Formula & Space group & Theory & n(N 2p) per atom summed over filled states & VBM-referenced center of mass of the occupied N 2p partial DOS [eV] \\
\hline
C17H16N2O & P1 & r²SCAN+rVV10 & 3.7 & -3.65 \\